Q: What does hybrid DFT (HSE06) give for Mg3SnSTe3 (space group Cm)?
A: The average distance between Te and its 6 nearest neighbours is 3.020 Å.

Q: What does DFT (r2SCAN) give for Zr5Te3S (space group Cm, #8)?
A: The average distance between Te and its 6 nearest neighbours is 2.964 Å and the average distance between S and its 6 nearest neighbours is 2.697 Å.

Task: estimate the hybrid DFT (HSE06) result for BaCa4Te3Se2 (space group Cm, #8).
Answer: average distance between Te and its 6 nearest neighbours 3.219 Å and average distance between Se and its 6 nearest neighbours 3.119 Å

Q: What does hybrid DFT (HSE06) give for Mg4Pb4TeS3Se4 (space group P1, #1)?
A: The average distance between Te and its 6 nearest neighbours is 3.039 Å.

Q: What does DFT (r2SCAN) give for Y4SiPTe2 (space group P2/m, #10)?
A: The average distance between Te and its 6 nearest neighbours is 3.141 Å.

Task: estimate the DFT (r2SCAN) result for Mg2TeS5 (space group C2/c).
Answer: average distance between Te and its 6 nearest neighbours 2.721 Å

Q: What does r2SCAN+D3(BJ) give for Sb4Se4TeS (space group C2/m)?
A: The average distance between Te and its 6 nearest neighbours is 3.074 Å and the average distance between S and its 6 nearest neighbours is 2.965 Å.

Task: estimate the DFT (PBEsol) result for Pb3STeSe (space group C2/m, #12).
Answer: average distance between Te and its 6 nearest neighbours 3.163 Å and average distance between Se and its 6 nearest neighbours 3.088 Å

Q: What does DFT (PBEsol) give for Pb2Sn4TeSSe4 (space group Cmmm, #65)?
A: The average distance between Te and its 6 nearest neighbours is 3.060 Å.

Task: estimate the hybrid DFT (HSE06) result for Ba3CaTe3Se (space group Amm2, #38).
Answer: average distance between Te and its 6 nearest neighbours 3.420 Å

Q: What does DFT (r2SCAN) give for Sb6TeSe3 (space group Pm, #6)?
A: The average distance between Te and its 6 nearest neighbours is 3.258 Å and the average distance between Se and its 6 nearest neighbours is 3.164 Å.

Q: What does hybrid DFT (HSE06) give for SrPb2Te2Se (space group C2/m, #12)?
A: The average distance between Te and its 6 nearest neighbours is 3.261 Å and the average distance between Se and its 6 nearest neighbours is 3.179 Å.

Q: What does DFT (r2SCAN) give for Ca4MgTe4S (space group Immm, #71)?
A: The average distance between Te and its 6 nearest neighbours is 3.131 Å.

Task: estimate the DFT (r2SCAN) result for SnPb5S3TeSe2 (space group Cm, #8).
Answer: average distance between Te and its 6 nearest neighbours 3.185 Å and average distance between Se and its 6 nearest neighbours 3.074 Å

Task: estimate the DFT (PBEsol) result for ZrTeSe (space group Cm, #8).
Answer: average distance between Te and its 6 nearest neighbours 3.030 Å and average distance between Se and its 6 nearest neighbours 2.969 Å

Q: What does DFT (r2SCAN) give for SnPb5S3Te3 (space group Cm, #8)?
A: The average distance between Te and its 6 nearest neighbours is 3.223 Å.